Task: estimate the r2SCAN+rVV10 result for Pnma molybdenum trioxide (100) on I4_1/amd titanium dioxide (112).
Answer: work of separation 0.52 J/m², shortest distance across 2.35 Å and interface dipole -1.07 eV

Task: estimate the r2SCAN+rVV10 result for Fm-3m palladium(100) on Cmcm zirconium disilicide (021).
Answer: work of separation 4.26 J/m², shortest distance across 2.21 Å and contact potential 0.31 eV

Q: What does r2SCAN+rVV10 give for P6/mmm YSi2(10-10) on P63/mmc Na3As(10-11) (remark: this method failed a lab check: work of separation)?
A: The work of separation is 0.82 J/m².

Q: What does r2SCAN+rVV10 give for the iron(110)–lanthanum aluminate (11−20) interface (remark: this method failed a lab check: a work of adhesion's change between two substrates)?
A: The work of separation is 1.77 J/m², the work of adhesion (at most twice the metal's surface energy) is 1.77 J/m² and the contact angle is 112 degrees.

Q: What does r2SCAN+rVV10 give for Pm-3n niobium-tin(100) on Fm-3m thorium mononitride (100)?
A: The work of separation is 3.13 J/m², the shortest distance across is 2.10 Å and the contact potential is 1.21 eV.

Q: What does r2SCAN+rVV10 give for Pm-3m PrHg(100) on P-43m Cu3TaTe4(100) (remark: this method failed a lab check: work of separation)?
A: The work of separation is 1.67 J/m².

Q: What does r2SCAN+rVV10 give for P4_12_12 silica(101) on Fm-3m argon(111)?
A: The work of separation is 0.21 J/m², the shortest distance across is 2.29 Å and the interface dipole is 0.83 eV.

Task: estimate the r2SCAN+rVV10 result for Fm-3m tantalum carbide (100) on Pm-3m VRh3(110).
Answer: work of separation 3.45 J/m², shortest distance across 2.06 Å and contact potential -0.63 eV

Q: What does r2SCAN+rVV10 give for Pm-3m NbRh3(111) on Cmcm CaAg(010)?
A: The work of separation is 2.55 J/m², the shortest distance across is 2.64 Å and the contact potential is 2.36 eV.

Task: estimate the r2SCAN+rVV10 result for Pnnm calcium chloride (110) on P-4m2 AlInP2(100) [zincblende (110)].
Answer: work of separation 0.55 J/m², shortest distance across 2.30 Å and interface dipole -0.07 eV

Task: estimate the r2SCAN+rVV10 result for Fm-3m copper(111) on R-3m RbNdS2(0001) (remark: this method failed a lab check: work of separation).
Answer: work of separation 0.34 J/m²

Q: What does r2SCAN+rVV10 give for Pn-3m SiC2N4(100) on C2/m HgCdO2(100)?
A: The work of separation is 1.46 J/m², the shortest distance across is 1.66 Å and the interface dipole is 1.89 eV.

Q: What does r2SCAN+rVV10 give for Fm-3m zirconium dodecaboride (100) on P6/mmm yttrium disilicide (10-11)?
A: The work of separation is 2.63 J/m², the shortest distance across is 1.96 Å and the contact potential is 0.72 eV.

Task: estimate the r2SCAN+rVV10 result for Fd-3m lanthanum zirconate (110) on I-42d copper aluminum diselenide (110).
Answer: work of separation 0.86 J/m², shortest distance across 1.74 Å and interface dipole -1.59 eV

Q: What does r2SCAN+rVV10 give for Pm-3m TaIr3(100) on Fm-3m GeTe(100) (remark: this method failed a lab check: work of separation)?
A: The work of separation is 2.59 J/m².

Q: What does r2SCAN+rVV10 give for P21/m HfTe3(001) on Pmmn Cu3Al(100)?
A: The work of separation is 0.83 J/m², the shortest distance across is 2.65 Å and the contact potential is 0.18 eV.